Calculated properties

Formula & Symmetry & Case & Functional & Remark & Calculated band gap [eV] \\
\hline
(110) PdTa$_{5}$ surface & P4/mmm & film thickness 9.3 Å & HISS & - & 0.00 \\
FeRh2Sn & I4/mmm & (100) surface, 6.1 Å film & r2SCAN & - & 0.00 \\
MnNiO$_{7}$V$_{2}$ & C2 & - & HSE06 & not the ground state; doubtful: it relaxed to a cell whose proportions differ from the given one's by over 8% & 3.00 \\
(110) Ni$_{2}$PtRh surface & P4mm & film thickness 7.5 Å & r2SCAN & - & 0.00 \\